Calculated properties

r2SCAN+rVV10 gives Hf$_{2}$S (dihafnium sulfide) (P6$_{3}$/mmc, hexagonal) an E$_{form}$ of -1.20 eV per atom. r²SCAN predicts that Ba$_{6}$Ge (P-31m, trigonal) has an E$_{form}$ of -0.18 eV per atom. r²SCAN gives BeB$_{2}$S$_{4}$ (I-4, tetragonal) an E$_{form}$ of -0.67 eV per atom. r2SCAN+D4 predicts that PoTe$_{2}$O$_{6}$ (P2$_{1}$/c, monoclinic) has an E$_{form}$ of -1.05 eV per atom. r2SCAN+rVV10 gives Ag$_{2}$ScGaF$_{12}$ (P-1, triclinic) an E$_{form}$ of -2.37 eV per atom. r2SCAN+rVV10 predicts that A15 Ta$_{3}$Si (Pm-3n, cubic) has an E$_{form}$ of -0.31 eV per atom. In experiments on Ta3Si (P42/n), the formation enthalpy is -36.9 kcal/mol (298 K). BEEF-vdW gives YbInGa (P6$_{3}$mc, hexagonal) an E$_{form}$ of -0.42 eV per atom. r²SCAN gives (H$_{3}$O)LiSO$_{4}$ (P1, triclinic) an E$_{form}$ of -1.45 eV per atom. r²SCAN gives RbCdAs$_{3}$O$_{6}$ (Ama2, orthorhombic) an E$_{form}$ of -1.39 eV per atom. r2SCAN+D4 gives GeSiS$_{4}$ (P-42c, tetragonal) an E$_{form}$ of -0.55 eV per atom. r²SCAN gives ReAl (Pm-3m) an E$_{form}$ of -0.01 eV per atom. r²SCAN predicts that BaYIr$_{4}$ (F-43m, cubic) has an E$_{form}$ of -0.42 eV per atom.